Computed values

| compound | symmetry | theory | magnetic moment per atom [μ_B/atom] |
|---|---|---|---|
| KSnF3 | R3c | PBE0 | 0.0 |
| CsB3O5 (cesium triborate) | Fdd2, No. 43 | r2SCAN meta-GGA | 0.0 |
| LiMgAlAs2 | P3m1 | DFT (PBE) | 0.0 |
| HfNi3H4 | Pmn2_1, No. 31 | r2SCAN meta-GGA | 0.0 |